Computed values

1. the aqueous cleavage of the Hf-O bond of Hf(OH)3-OHf(OH)3 (a cluster model of HfO2) by acid hydrolysis with H3O⁺, 2 further explicit waters, etchant at 1 mol/L, hydrolysis: ωB97M-V/C-PCM//B3LYP-D4 (remark: this method missed its lab check; the change with temperature is unreliable; the metal has fewer neighbors than in many solids, so may react far more easily than its film; the metal may hold too few waters; ωB97M-V's barriers on metals are below measured ones; forms with a further bridge, which can be much lower, were left out) decadic logarithm of the Eyring–Polanyi rate per bond in s⁻¹ at 80 °C with etchant at 1 mol dm⁻³ 3.8, decadic logarithm of the Eyring–Polanyi rate per bond in s⁻¹ at 160 °C with etchant at 1 mol dm⁻³ 5.6
2. one Ge atom inserted into a silicon-rich a-SiN:H network containing 13% hydrogen, charge state 0, averaged over the lowest-energy site in each cell: HSE06 on r2SCAN geometries (remark: not checked against measurements; the glass is a bond-switching model) solution energy with a gas-phase Ge atom as reference -2.63 eV
3. clean α-Al2O3(1-102) surface, ordered monolayer of the phosphonic acid C8H19O3P (R-PO(OH)2 → RPO3H* + H*, R = octyl, H* on a surface anion): r2SCAN+rVV10 on rev-vdW-DF2 geometries (remark: this kind of calculation missed its lab check; at one density or more, protons moved, so the layer isn't quite the equation's product) molecular surface concentration (2.74 or 4.11, whichever has the lower energy per molecule) 4.11 molecules/nm²
4. amorphous GeS2, reaction Ge-S + HCl → Ge-Cl + H-S of one molecule with one Ge-S bond, at one 2.14 Å bond picked for a low product, with the attacked Ge bonded to 3 S, and the leaving S to 2 Ge at an angle of 104° to the bond: r2SCAN+rVV10 (remark: this method missed its lab check on reaction energies; a learned potential made the glass; the molecule splits at another bond first; the attacked bond doesn't fully break) overall reaction energy from the free gas molecule and guest-free glass to the product (negative if downhill) -0.88 eV